Calculated properties

With HSE06, we obtain for As_Sn (site 3 of 3) in AuCuSn2 [#2] (substituted fraction x = 1/12) an electronic DOS in a window of about ±0.4 eV centered on the Fermi energy of 0.322 states/eV per atom. With PBEsol, we obtain for SrPtAu11 [#2] an electronic DOS in a window of about ±0.4 eV centered on the Fermi energy of 0.296 states/eV per atom.